Relaxed structures from a DFT study of an NbOI2-type monolayer of NbOI2; at -2% strain along the halogen-bridged axis with the other axis held

They can include metastable forms, forms that only their symmetry keeps from distorting, and reference structures, such as a clean host or a free molecule. Many lattices were held, and may come from another functional.

A free-standing sheet (4 I, 2 Nb and 2 O atoms), relaxed in r2SCAN+rVV10:
8
Lattice="3.8938 0 0 0 7.361 0 0 0 19" pbc="T T F"
I 0.05 0 7.184
I 0.05 3.68 7.586
Nb 0.05 1.533 9.5
O 1.996 1.565 9.5
Nb 0.05 5.828 9.5
O 1.996 5.796 9.5
I 0.05 3.68 11.414
I 0.05 0 11.816

A free-standing sheet (4 I, 2 Nb and 2 O atoms), relaxed in r2SCAN+rVV10:
8
Lattice="3.8938 0 0 0 7.361 0 0 0 19" pbc="T T F"
I 0.022 0 7.218
I 3.892 3.68 7.623
Nb 0.143 1.533 9.533
O 1.981 1.567 9.533
Nb 0.143 5.828 9.533
O 1.982 5.794 9.533
I 3.891 3.681 11.442
I 0.023 0 11.848

A free-standing sheet (4 I, 2 Nb and 2 O atoms), relaxed in r2SCAN+rVV10:
8
Lattice="3.8938 0 0 0 7.361 0 0 0 19" pbc="T T F"
I 0.05 0 7.183
I 0.05 3.68 7.593
Nb 3.838 1.53 9.5
O 1.994 1.556 9.5
Nb 0.155 5.831 9.5
O 1.999 5.805 9.5
I 0.05 3.68 11.407
I 0.05 0 11.817

A free-standing sheet (4 I, 2 Nb and 2 O atoms), relaxed in r2SCAN+rVV10 while held at one point of the path of reversal:
8
Lattice="3.8938 0 0 0 7.361 0 0 0 19" pbc="T T F"
I 0.05 0 7.216
I 0.049 3.681 7.625
Nb 3.838 1.53 9.533
O 1.994 1.556 9.533
Nb 0.155 5.83 9.533
O 1.999 5.805 9.533
I 0.049 3.681 11.44
I 0.05 0 11.85

A free-standing sheet (4 I, 2 Nb and 2 O atoms), relaxed in r2SCAN:
8
Lattice="3.9155 0 0 0 7.399 0 0 0 19" pbc="T T F"
I 0.05 0 7.186
I 0.05 3.699 7.59
Nb 0.05 1.54 9.5
O 2.008 1.571 9.5
O 2.008 5.828 9.5
Nb 0.05 5.859 9.5
I 0.05 3.699 11.41
I 0.05 0 11.814

A free-standing sheet (4 I, 2 Nb and 2 O atoms), relaxed in r2SCAN:
8
Lattice="3.9155 0 0 0 7.399 0 0 0 19" pbc="T T F"
I 0.018 0 7.221
I 3.905 3.699 7.628
Nb 0.163 1.54 9.533
O 1.986 1.572 9.533
O 1.986 5.827 9.533
Nb 0.163 5.859 9.533
I 3.905 3.7 11.437
I 0.018 0 11.845

A free-standing sheet (4 I, 2 Nb and 2 O atoms), relaxed in r2SCAN:
8
Lattice="3.9155 0 0 0 7.399 0 0 0 19" pbc="T T F"
I 0.05 0 7.184
I 0.05 3.699 7.599
Nb 3.838 1.537 9.5
O 2.009 1.558 9.5
O 2.006 5.841 9.5
Nb 0.177 5.862 9.5
I 0.05 3.699 11.401
I 0.05 0 11.816

A free-standing sheet (4 I, 2 Nb and 2 O atoms), relaxed in r2SCAN while held at one point of the path of reversal:
8
Lattice="3.9155 0 0 0 7.399 0 0 0 19" pbc="T T F"
I 0.05 0 7.217
I 0.05 3.7 7.631
Nb 3.838 1.537 9.533
O 2.009 1.558 9.533
O 2.006 5.841 9.533
Nb 0.177 5.862 9.533
I 0.05 3.699 11.434
I 0.05 0 11.848

A free-standing sheet (4 I, 2 Nb and 2 O atoms), relaxed in PBEsol:
8
Lattice="3.8598 0 0 0 7.3171 0 0 0 19" pbc="T T F"
I 0.045 0 7.239
I 0.04 3.658 7.637
Nb 0.089 1.528 9.533
O 1.98 1.569 9.533
O 1.975 5.749 9.533
Nb 0.038 5.788 9.533
I 0.04 3.658 11.429
I 0.045 0 11.827

A free-standing sheet (4 I, 2 Nb and 2 O atoms), relaxed in PBEsol:
8
Lattice="3.8598 0 0 0 7.3171 0 0 0 19" pbc="T T F"
I 0.049 0 7.206
I 0.049 3.659 7.604
Nb 0.011 1.529 9.5
O 1.975 1.568 9.5
O 1.983 5.749 9.5
Nb 0.087 5.788 9.5
I 0.049 3.659 11.396
I 0.049 0 11.794

A free-standing sheet (4 I, 2 Nb and 2 O atoms), relaxed in PBEsol while held at one point of the path of reversal:
8
Lattice="3.8598 0 0 0 7.3171 0 0 0 19" pbc="T T F"
I 0.049 0 7.239
I 0.049 3.659 7.637
Nb 0.078 1.529 9.533
O 1.982 1.568 9.532
O 1.976 5.749 9.533
Nb 0.02 5.788 9.533
I 0.049 3.658 11.429
I 0.049 0 11.827

A free-standing sheet (4 I, 2 Nb and 2 O atoms), relaxed in LDA:
8
Lattice="3.8337 0 0 0 7.2542 0 0 0 19" pbc="T T F"
I 0.049 0 7.217
I 0.049 3.627 7.611
Nb 0.049 1.517 9.5
O 1.966 1.56 9.5
Nb 0.049 5.737 9.5
O 1.966 5.694 9.5
I 0.049 3.627 11.389
I 0.049 0 11.783
